Simulation summary

| Crystal | Symmetry | Method | Remark | Result |
|---|---|---|---|---|
| tetragonal LiTaN2 (lithium tantalum nitride) | No. 122 | PBEsol | - | total (electronic + ionic) dielectric constant 11 |
| tetragonal intermetallic Zr2NiAu | No. 99 | PBEsol | - | volume per atom 18 Å3/atom |
| W3Ru | Pm-3m | AM05 | - | DOS within ~0.2 eV of E_F 0.932 states/eV per atom; Fermi velocity averaged over the Fermi surface 6.040 10⁵ m/s |
| MoNi2 | P6/mmm | LDA | - | volume per atom 12 Å3/atom |
| rhombohedral Cs4SSe | No. 166 | PET-OMAD-S (machine-learned potential) | - | K_0 14 GPa |
| cubic intermetallic RhLiCu4 | No. 216 | optB86b-vdW | - | DOS within ~0.2 eV of E_F 0.380 states/eV per atom |
| orthorhombic Hf2Nb2CN2 | No. 44 | LDA | - | formation energy per atom -1.3 eV per atom |
| orthorhombic intermetallic Pt2InZn | No. 47 | HSE06 | without LO-TO splitting | highest optical phonon frequency at Γ 200 cm^-1 |